Computed values

We ran r2SCAN on alpha-CaAlF5 [C2/c] and found that its root-mean-square displacement of fluorine atoms along a at 298 K is 0.125 Å, its u_rms(F) along b at 298 K is 0.123 Å and its √⟨u_c²⟩ of F at 298 K is 0.119 Å. We ran r2SCAN on orthorhombic TiPN₃ [Amm2] and found that its root-mean-square displacement of titanium atoms along a at 298 K is 0.051 Å, its u_rms(Ti) along b at 298 K is 0.077 Å, its √⟨u_c²⟩ of Ti at 298 K is 0.070 Å, its root-mean-square displacement of phosphorus atoms along a at 298 K is 0.050 Å, its u_rms(P) along b at 298 K is 0.062 Å and its √⟨u_c²⟩ of P at 298 K is 0.068 Å.